{"formula": "amorphous oxide with a metal composition of In:Ga:Zn = 3:2:1", "case": "Ga atom (bonded to 5 O; 3.42 Å from the defect) at interstitial H (charge -1; as H on metal; nearest metals In at 1.8 Å, Ga at 2.5 Å, Zn at 2.7 Å, In at 3.0 Å and Ga at 3.1 Å)", "xc": "DFT-r2SCAN", "remark": "such values missed their lab check; a learned potential made the glass; usually not the lowest form at this charge; the sign means little, as η is near 1", "⁷¹Ga QCC (C_Q) [MHz]": 29.3, "EFG asymmetry parameter η": 1}
{"formula": "amorphous In-Ga-Zn oxide (In:Ga:Zn = 2:1:3)", "case": "Zn atom (bonded to 4 O; 3.04 Å from the defect) at interstitial H (charge -1; as H on metal; nearest metals In at 1.8 Å, Zn at 2.4 Å, Zn at 2.5 Å, In at 2.8 Å and Zn at 3.0 Å)", "xc": "LAK on r2SCAN geometries", "remark": "such values missed their lab check; a learned potential made the glass; usually not the lowest form at this charge", "zinc-67 quadrupolar coupling C_Q [MHz]": -26.2}
{"formula": "aniline adsorbed on fluorinated hexagonal La2O3(0001), with 15.0 F per nm²", "case": "coverage 0.83 per nm², intact", "xc": "r2SCAN+rVV10", "remark": "one of several forms of this termination; the surface is metastable, as it has a lower form", "Bader charge on the adsorbate (net, positive for electron loss) [e]": 0.11, "vacuum energy level shift on adsorption [eV]": -0.64}
{"formula": "near-interfacial O_i defect in an a-Al2O3/a-InGaZn4O7 stack", "case": "0.1 Å into the amorphous Al2O3 from interface 1, bonded to 2 O at charge +2, bonded to 2 Al + 3 Zn at charge -2", "xc": "DFT-r2SCAN", "remark": "one site in one model; one charge is only metastable; the glass itself may hold the carrier; the defect moves or rebonds away from this site; not converged with the cell's size; the same calculation in HSE06 missed its lab check", "Fermi level above the amorphous InGaZn4O7 VBM at which charge states 0 and -1 have equal formation energy [eV]": 0.03}